LaCu2O4 (space group I41/a) was studied in HSE06, where its optical dielectric constant equals 5.83, its refractive index (RI) equals 2.41, its linear birefringence equals 0.371, its R (below E_g) equals 0.172 and its electronic polarizability volume equals 12.4 Å³ per formula unit.
CaAl2S4 (space group Fddd) was studied in r²SCAN, where its optical dielectric constant equals 4.55, its ionic dielectric constant ε_ion equals 4.90, its refractive index (RI) equals 2.13, its linear birefringence equals 0.113, its R (below E_g) equals 0.131 and its electronic polarizability volume equals 19.8 Å³ per formula unit.